- Co2GaO6 [P42/mnm], neutral O vacancy: r2SCAN total magnetic moment change ΔM upon vacancy formation -2 μB
- Al₂Mn₅B₂ [Cmce], neutral vacancy on the aluminum sublattice (V_Al): r2SCAN total magnetic moment change ΔM upon vacancy formation 0.66 μB
- Hf26Nb2Mo4C19N13 [Pmmm], neutral N vacancy: r2SCAN total magnetic moment change ΔM upon vacancy formation 0.00 μB
- W₂Y₂La₂CaO₁₂ [C2/m], neutral vacancy on the tungsten sublattice (V_W): r2SCAN total magnetic moment change ΔM upon vacancy formation 0.00 μB
- Tl₃Pd₅ [C2/c], neutral vacancy on the palladium sublattice (V_Pd): r2SCAN total magnetic moment change ΔM upon vacancy formation 0.00 μB
- Nb₄Ag₅O₁₂ [C2/m], neutral vacancy on the oxygen sublattice (V_O): r2SCAN total magnetic moment change ΔM upon vacancy formation -1.88 μB
- V₂Cu₅CaO₁₂ [Pn3̄], neutral vacancy on the oxygen sublattice (v_O): r2SCAN total magnetic moment change ΔM upon vacancy formation -2 μB
- WMoSe4 [Pm], neutral Se vacancy: HSE06+D3 total magnetic moment change ΔM upon vacancy formation 0.00 μB